{"formula": "W(NtBu)2(NMe2)2 adsorbed on amorphous SiO2 with 4.1 Si-CH3 per nm²", "case": "intact molecule, surface coverage 0.34 nm^-2", "xc": "HSE06-D3//r2SCAN+rVV10", "remark": "not checked against measurements; one small patch, and a learned potential made the glass", "adsorption energy (negative if bound) [eV]": -1.06}
{"formula": "HCOOH adsorbed on bare Mo(110)", "case": "coverage 0.89 per nm², intact", "xc": "vdW-DF2", "remark": "the same calculation in r2SCAN+rVV10 missed its lab check", "adsorption energy (negative if bound) [eV]": -1.20}
{"formula": "adsorbed Si2Cl6 on a fluorinated wz-ZnO (10-10) surface carrying 11.9 F atoms per nm²", "case": "intact molecule, surface coverage 0.75 nm^-2", "xc": "rev-vdW-DF2//r2SCAN+rVV10", "remark": "not checked against measurements; the surface is metastable, as it has a lower form; at best metastable, as a reacted form is lower in r2SCAN+rVV10", "adsorption energy (negative if bound) [eV]": -0.52}
{"formula": "HNEt2 adsorbed on fluorinated monoclinic HfO2(-111), with 18.3 F per nm²", "case": "intact molecule, surface coverage 0.76 nm^-2", "xc": "HSE06-D3//r2SCAN+rVV10", "remark": "not checked against measurements; the surface is metastable, as it has a lower form; a bond of the surface opens", "adsorption energy (negative if bound) [eV]": -1.39}
{"formula": "(CH3)2AlCl adsorbed on Si(100)-(2×1) with each dimer atom bonded to a single Cl", "case": "intact molecule, surface coverage 0.85 nm^-2", "xc": "RPBE-D3//r2SCAN+rVV10", "remark": "not checked against measurements; counts from the monomer, though the vapour can be largely dimers; at best metastable, as a reacted form is lower in r2SCAN+rVV10", "adsorption energy (negative if bound) [eV]": -0.31}
{"formula": "SiF3CH3(ads) on NiSi(111) with Ni/Si termination", "xc": "RPBE//rev-vdW-DF2", "remark": "the same calculation in rev-vdW-DF2 missed its lab check", "adsorption energy (negative if bound) [eV]": 0.11, "formation energy (against CH4(g), SiH4(g), HF(g) and H2(g)) [eV]": -3.27}
{"formula": "C2H6 on bare alpha-Al2O3(0001)", "case": "intact molecule, surface coverage 0.73 nm^-2", "xc": "HSE06-D3//r2SCAN+rVV10", "adsorption energy (negative if bound) [eV]": -0.57}
{"formula": "AlH3(NEtMe2) adsorbed on bare Cu(111)", "case": "intact molecule, surface coverage 1.14 nm^-2", "xc": "rev-vdW-DF2", "remark": "the same calculation in r2SCAN+rVV10 missed its lab check; at best metastable, as a reacted form is lower in r2SCAN+rVV10", "adsorption energy (negative if bound) [eV]": -1.60}